Computed values

Within DFT (LDA), a free-standing 2D crystal of monoclinic W₃MoS₈ (Pm) (2-layer stack) (remark: doubtful) is found to have an ionisation energy of 5.54 eV. Within MS-B86bl, rhombohedral PdBi₂MnO₆ (R3) (remark: not the ground state; doubtful: the moment doesn't fit the electron count, so bands are partly filled on this k-mesh) is found to have a calculated largest E_g near the Fermi energy of 0.328 eV and a calculated energy gap between occupied and unoccupied states of 0.000 eV.